1. HfTeSe (space group P3m1): GLLB-SC calculated GLLB-SC band gap 0.09 eV